DFT results

According to DFT-r2SCAN, CaMgSn6 (P4/mmm) has a unit-cell parameter a of 4.718 angstrom and a c-axis lattice parameter of 9.367 angstrom. At the DFT-r2SCAN level, Ir2Si (Pnma) shows a unit-cell parameter a of 5.280 angstrom, a lattice constant b of 3.984 angstrom and a c-axis lattice parameter of 7.671 angstrom. At the DFT-r2SCAN level, antimony-site silicon in Pd2InSb (P-6m2) (sublattice concentration 1/8) shows a unit-cell parameter a of 4.067 angstrom, a c-axis lattice parameter of 5.562 angstrom, an average distance from the dopant site to its 6 nearest neighbors of 2.534 angstrom and a per-atom volume change ΔV/V0 of -1.528 %. According to r2SCAN+D3(BJ), WReTe4 (P-1) has a unit-cell parameter a of 7.054 angstrom, a lattice constant b of 7.125 angstrom, a c-axis lattice parameter of 7.450 angstrom, a calculated density of 9.393 g/cm³, a mean nearest-neighbour distance of 2.691 angstrom and an average spacing between adjacent layers of 7.068 angstrom. According to DFT-r2SCAN, tin-site silicon in SrSnO3 (Cmcm) (sublattice concentration 1/6) has a unit-cell parameter a of 3.136 angstrom, a lattice constant b of 10.72 angstrom, a c-axis lattice parameter of 7.600 angstrom, an average distance from the dopant site to its 6 nearest neighbors of 1.874 angstrom and a per-atom volume change ΔV/V0 of -3.508 %. At the DFT-HSE06 level, tantalum-site gold in M'-type YTaO4 (sublattice concentration 1/4) shows a unit-cell parameter a of 5.081 angstrom, a lattice constant b of 5.569 angstrom, a c-axis lattice parameter of 5.325 angstrom, an average distance from the dopant site to its 6 nearest neighbors of 1.990 angstrom and a per-atom volume change ΔV/V0 of 1.807 %. According to DFT-r2SCAN, Fe4PdNi7 (P-1) has a unit-cell parameter a of 4.409 angstrom, a lattice constant b of 5.037 angstrom and a c-axis lattice parameter of 6.628 angstrom. At the DFT-r2SCAN level, oxygen-site fluorine (site 2 of 2) in TaV2MoO6 (P1) (sublattice concentration 1/18) (remark: doubtful) shows a unit-cell parameter a of 5.151 angstrom, a lattice constant b of 5.045 angstrom, a c-axis lattice parameter of 5.737 angstrom, an average distance from the dopant site to its 4 nearest neighbors of 2.208 angstrom and a per-atom volume change ΔV/V0 of 0.446 %. At the DFT-r2SCAN level, oxygen-site nitrogen in double perovskite Ba2YbNbO6 (sublattice concentration 1/18) shows a unit-cell parameter a of 8.400 angstrom, an average distance from the dopant site to its 2 nearest neighbors of 2.163 angstrom and a per-atom volume change ΔV/V0 of 0.732 %. At the DFT-r2SCAN level, Ti3TaMo8 (Immm) shows a unit-cell parameter a of 4.445 angstrom, a lattice constant b of 8.904 angstrom, a c-axis lattice parameter of 9.612 angstrom, a calculated density of 9.534 g/cm³, a mean nearest-neighbour distance of 2.701 angstrom and a smallest interatomic separation of 2.664 angstrom. According to DFT-PBEsol, neptunium-site zirconium in NpSi2 (C2/c) (sublattice concentration 1/8) has a unit-cell parameter a of 5.455 angstrom, a lattice constant b of 5.448 angstrom, a c-axis lattice parameter of 7.522 angstrom, an average distance from the dopant site to its 12 nearest neighbors of 2.975 angstrom and a per-atom volume change ΔV/V0 of -1.117 %. At the DFT-HSE06 level, Sn substituting for Si in HfSi2O6 (C2/c) (12.5% Sn) shows a unit-cell parameter a of 9.950 angstrom, a lattice constant b of 9.207 angstrom, a c-axis lattice parameter of 5.479 angstrom, an average distance from the dopant site to its 4 nearest neighbors of 1.913 angstrom and a per-atom volume change ΔV/V0 of 3.150 %. According to DFT-r2SCAN, TiNb5 (Cmmm) has a unit-cell parameter a of 4.643 angstrom, a lattice constant b of 13.95 angstrom, a c-axis lattice parameter of 3.305 angstrom, a calculated density of 7.947 g/cm³, a mean nearest-neighbour distance of 2.829 angstrom and a smallest interatomic separation of 2.808 angstrom. According to DFT-r2SCAN, Cr5Al (P4/mmm) (remark: doubtful) has a unit-cell parameter a of 2.982 angstrom, a c-axis lattice parameter of 8.919 angstrom, a calculated density of 6.009 g/cm³, a mean nearest-neighbour distance of 2.557 angstrom and a smallest interatomic separation of 2.534 angstrom. At the DFT-r2SCAN level, tin-site bismuth in Sr2ZrSnO6 (P2_1/c) (sublattice concentration 1/4) shows a unit-cell parameter a of 5.790 angstrom, a lattice constant b of 5.831 angstrom, a c-axis lattice parameter of 10.04 angstrom, an average distance from the dopant site to its 6 nearest neighbors of 2.191 angstrom and a per-atom volume change ΔV/V0 of 2.062 %. According to r2SCAN+D3(BJ), ordered Sn0.6Ge0.4Se2 (C2/m) has a unit-cell parameter a of 13.95 angstrom, a lattice constant b of 3.737 angstrom, a c-axis lattice parameter of 14.35 angstrom, a calculated density of 5.732 g/cm³, a mean nearest-neighbour distance of 2.618 angstrom and a lattice angle β of the conventional cell of 91.93 deg.